First-principles data

According to r2SCAN, a ruthenium atom occupying an iron lattice site (Ru$_{Fe}$) in FePt$_2$Sn$_4$ (P$\bar{1}$) (substitution level 1/4) has a unit-cell parameter a of 4.282 Å, a unit-cell edge length b of 4.300 Å, a c of 9.523 Å, an average distance from the dopant site to its 8 nearest neighbors of 2.728 Å and a per-atom volume change ΔV/V$_0$ of 0.186 %.